According to SevenNet-0 (machine-learned potential), ZrTiNbN$_{3}$ in C2/c has a cell volume per atom of 11.1 Å³/atom. At the r²SCAN level, the (110) facet of Nb$_{4}$W$_{5}$Mo in P4/mmm (t$_{film}$ = 9.0 Å) shows an average nearest-neighbor distance of 2.718 angstrom, a separation of the film's two opposite outermost atomic planes of 6.841 angstrom and a shortest nearest-neighbor distance of 2.642 angstrom. At the HSE level, a neutral selenium vacancy (next to 2 Au, 2 Ba and 2 Gd) in BaGdAuSe$_{3}$ in Cmcm (supercell size: 36 atoms) (remark: doubtful: the step to a band edge, which was taken from another method's bands, may not hold here) shows a calculated max. energy gap near E$_{F}$ of 2.183 eV and a calculated occupied-unoccupied gap of 2.183 eV. At the r²SCAN level, the (001) facet of CaCo$_{4}$In$_{6}$ in I-42m (t$_{film}$ = 4.8 Å) shows an average nearest-neighbor distance of 2.620 angstrom, a separation of the film's two opposite outermost atomic planes of 3.857 angstrom and a shortest nearest-neighbor distance of 2.308 angstrom. At the DFT-LDA level, GaAlN$_{2}$ in P3m1 shows a calculated max. energy gap near E$_{F}$ of 2.606 eV and a calculated occupied-unoccupied gap of 2.606 eV. According to HSE, nitrogen replacing oxygen (site 1 of 7) in ThTa$_{2}$O$_{7}$ in C2/m (substitution level 1/28) (remark: doubtful: it includes the strain energy of another functional's geometry) has an energy of substitution of 5.23 eV. At the r²SCAN level, CsAsH$_{2}$ in Cm shows a formation energy from the elements of -0.32 eV per atom. According to HSE, a neutral Ba-on-Ca antisite in Ba3CaMg in Cmcm (30-atom cell) has an electronic density of states near the Fermi level (within about 0.4 eV) of 1.172 states/eV per atom. According to r²SCAN, Pd$_{3}$AgZn in C2/m has a cell volume per atom of 15.0 Å³/atom. At the PBEsol+SOC level, the (10-10) facet of UCuGa in P6$_{3}$/mmc (t$_{film}$ = 4.0 Å) shows an electronic density of states near the Fermi level (within about 0.2 eV) of 1.863 states/eV per atom, a highest spin moment of any atom of 2.350 Bohr magnetons and a maximum magnitude of the site-projected orbital moment of 1.203 Bohr magnetons. According to GGA-PBEsol, RuWO$_{5}$ in Amm2 has a cell volume per atom of 12.8 Å³/atom. At the r2SCAN+rVV10 level, bismuth replacing silicon (site 2 of 2) in Co$_{6}$Hf$_{2}$ZrSi$_{6}$ in Fmmm (substitution level 1/18) shows an electronic density of states near the Fermi level (within about 0.4 eV) of 0.513 states/eV per atom. At the B1WC level, a neutral Li vacancy in LiCNS in Pnma (32-atom cell) shows a calculated max. energy gap near E$_{F}$ of 3.941 eV and a calculated occupied-unoccupied gap of 0.000 eV. According to GGA-PBEsol, a neutral Ir vacancy in La2Ir2Ni in C2/m (30-atom cell, from the pure elements) has a ΔE$_{f}$ of 1.79 eV. According to Hartree-Fock, copper replacing lead in BaPbHf$_{2}$O$_{6}$ in Amm2 (substitution level 1/4) has a net magnetic moment of the simulation cell (spin only) of 1 Bohr magnetons and a highest spin moment of any atom of 0.956 Bohr magnetons. According to MACE-MPA-0 (machine-learned potential), Nb$_{2}$VAu in P4/mmm has an elastic tensor component C$_{44}$ of 37.19 GPa and a VRH Poisson's ratio of 0.383.